crystal	symmetry	method	heat of formation [eV atom⁻¹]	lab value
B2Na2O6Pt	R-3	r²SCAN	-1.94	-
CaSnVO5	C2/c	r2SCAN+U	-2.53	-
cobalt(III) sulfate	P-1	r2SCAN+U	-1.39	-
BaCr2MnO8	P-3m1	r2SCAN+U	-2.19	-
Ba6NiAg2	P21/c	r²SCAN	-0.10	-
K3S6SmTb2	C2/m	r2SCAN+rVV10	-2.19	-
AmFrSe2	R-3m	r2SCAN+rVV10	-1.73	-
CuInO5V	P21/c	r²SCAN	-1.90	-
Ga8Ni3Zr3	C2/m	r²SCAN	-0.50	-
magnesium tellurite	Pnma	r²SCAN	-1.85	-
Ba12MgAu6	Im-3	r²SCAN	-0.51	-
Cl4F2NbRb2	C2/m	r2SCAN+rVV10	-2.46	-
FeInIrO6	P-31c	r2SCAN+U	-1.23	-
GaRu4V3	Pmmm	r²SCAN	-0.40	-
CaCl8Na3Tl3	R-3m	r2SCAN+rVV10	-1.88	-
gallium tribromide	P21/c	r2SCAN+rVV10	-0.91	GaBr3 (phase not stated): formation enthalpy = -92.4 kcal/mol (298 K)
C4H6O7Sr	P21	r2SCAN+rVV10	-1.23	-
AlLaY	I4mm	r²SCAN	-0.24	-
Rb4MnF6	R-3c	r2SCAN+U	-2.94	-
Ag2GaIn8	C2/m	r²SCAN	0.02	-
Cl5La3O10Te4	P-1	r²SCAN	-2.08	-
LiPdF6	R-3	r²SCAN	-1.73	-
Li3Ni2O6Pd	C2/m	r2SCAN+U	-1.45	-
Ba6Bi2Br3I	C2/m	r2SCAN+rVV10	-1.72	-